DFT results

CsHSe (space group R3m), neutral missing Se atom (V_Se), supercell size: 36 atoms
functional: DFT-LDA
calculated widest band gap in the vicinity of the Fermi level: 2.014 eV
calculated HOMO-LUMO energy gap ΔEHL: 2.014 eV

PbSnTe2 (space group R3m)
functional: DFT (PBEsol)
enthalpy of formation: -0.28 eV atom⁻¹

K₂Pd₂CoS₄ (space group Fmmm), (110) facet, slab thickness = 7.9 Å
functional: r2SCAN meta-GGA
spin polarisation in the vicinity of the Fermi level: -75.31 %
largest local magnetic moment (spin contribution): 1.789 μB

HfCu₂ (space group P6/mmm), (101̄1) facet, slab thickness = 11.2 Å
functional: DFT (PBEsol)
surface energy σ: 1.90 J/m^2

TaWCo₄ (space group P6₃mc), (101̄0) facet, slab thickness = 4.0 Å
functional: HSE06 hybrid DFT
remark: doubtful: it includes the strain energy of another functional's geometry
surface energy σ: 1.29 J/m^2

Au₂AgIn (space group I4̄m2), (100) facet, slab thickness = 8.2 Å
functional: r2SCAN+SOC
remark: doubtful: it includes the strain energy of another functional's geometry
surface energy σ: 0.97 J/m^2

Al5Ga3P4As4 (space group P1)
functional: HISS+SOC
calculated energy band gap: 0.00 eV

Ti₆BP₂ (space group P6̄2m)
functional: DFT (PBEsol)
B0: 175 GPa

Zr₂TiO₆ (space group P4₂/mnm), (101) facet, slab thickness = 8.5 Å
functional: DFT-LDA
E_vac − E_CBM: 4.31 eV

IrRhNi₂Al₄ (space group P4/mmm), Fe at the Ni position (Fe_Ni), 1/8 substitution
functional: MS1
remark: doubtful: it includes the strain energy of another functional's geometry
substitution energy: 0.35 eV

Ni₂InSn₃ (space group Pn3̄m)
functional: SevenNet-l3i5 (machine-learned potential)
B0: 77 GPa

Gd2S3-type Y₂O₃
functional: DFT (PBEsol)
B0: 158 GPa
expt.: Y2O3 (Ia-3): bulk modulus = 145 GPa

Ni2AuGa, (100) film, about 9 Å thick (on the ordered crystal's own axes), with Co for the outermost Ni
functional: r2SCAN meta-GGA
calculated energy band gap: 0.00 eV

CsNiBr₃ (space group P6₃/mmc), neutral missing Ni atom (V_Ni), 30-atom supercell, referenced to the pure elements
functional: GAM
remark: doubtful: it includes the strain energy of another functional's geometry
E_f: 1.46 eV

Cr₃Ni (space group Pm3̄n), Zn at the Ni position (Zn_Ni), 1/8 substitution
functional: HSE06 hybrid DFT
remark: doubtful: the cells may differ in a second way, such as a distortion that only some of them made, so their differences needn't come from the stated change
electronic density of states near the Fermi level (within about 0.4 eV): 0.825 states/eV per atom

Cs3Na3As2 (space group R-3m), Cd substituting for Na, 1 in 12
functional: HSE06 hybrid DFT
remark: doubtful
total spin magnetic moment of the cell: 1 μB